DFT results

Formula  Space group  Method  Volume [Å³/atom]
W23CoN48  C2  r²SCAN  20